DFT results

compound	symmetry	experimental value	theory	result
Na3OS3V	R3m, rhombohedral	-	r2SCAN+rVV10	density 2.47 g/cm³; energy above competing phases 48 meV/atom; cohesive energy 4.07 eV/atom
Ni2Po2Cl	I4/mmm	-	r2SCAN meta-GGA	density 8.62 g/cm³; energy above competing phases 183 meV/atom; cohesive energy 3.18 eV/atom; states at Fermi level 0.82 per eV per atom
LiN4Ti3	C2/m, monoclinic	-	r2SCAN meta-GGA	density 4.62 g/cm³; cohesive energy 6.08 eV/atom; states at Fermi level 0.20 per eV per atom
C4Cl2Hg2N4Zn3	C222, orthorhombic	-	r2SCAN+rVV10	density 2.96 g/cm³; energy above competing phases 345 meV/atom; cohesive energy 3.97 eV/atom
NiBe	Pm-3m	density 6.25 g/cm³ (B2)	DFT (PBEsol)	density 6.52 g/cm³; states at Fermi level 0.57 per eV per atom
ordered Mg0.5Zn0.5O	P4/mmm, tetragonal	-	r2SCAN meta-GGA	density 5.30 g/cm³; energy above competing phases 47 meV/atom; cohesive energy 4.47 eV/atom
BCaNaO3	P213, cubic	-	r2SCAN meta-GGA	density 2.33 g/cm³; cohesive energy 5.69 eV/atom
BrCl6CsZr	P-1, triclinic	-	r2SCAN+rVV10	density 3.02 g/cm³; energy above competing phases 66 meV/atom; cohesive energy 3.55 eV/atom
AuCN	R3m, rhombohedral	AuCN (hexagonal, P6mm): density 7.2 g/cm³ (298 K)	r2SCAN meta-GGA	density 6.30 g/cm³; energy above competing phases 403 meV/atom; cohesive energy 4.88 eV/atom
zircon ErO4V	-	-	r2SCAN meta-GGA	density 6.04 g/cm³; energy above competing phases -160 meV/atom
Ga5Lu3Ni	P-62m, hexagonal	-	r2SCAN meta-GGA	density 9.59 g/cm³; energy above competing phases -36 meV/atom; cohesive energy 4.25 eV/atom; states at Fermi level 0.23 per eV per atom
Y3Tc	Pnma	-	r2SCAN meta-GGA	density 5.60 g/cm³; energy above competing phases 7 meV/atom; cohesive energy 4.71 eV/atom; states at Fermi level 0.81 per eV per atom
Rh2YZn3	Pma2, orthorhombic	-	DFT (PBEsol)	density 8.39 g/cm³; states at Fermi level 0.44 per eV per atom
O8SiSn6	F-43m, cubic	-	r2SCAN+rVV10	density 5.30 g/cm³; energy above competing phases 68 meV/atom; cohesive energy 4.94 eV/atom
Hg2LiTl	Fm-3m, cubic	-	r2SCAN meta-GGA	density 10.69 g/cm³; energy above competing phases 55 meV/atom; cohesive energy 1.30 eV/atom; states at Fermi level 0.32 per eV per atom
FeLi4O5	I4/m, tetragonal	-	r2SCAN meta-GGA	density 3.33 g/cm³; cohesive energy 4.18 eV/atom